GW (G0W0 from r2SCAN) gives Zn4Te3S (space group P-43m, No. 215) (start: r²SCAN) a calculated band gap of 2.35 eV.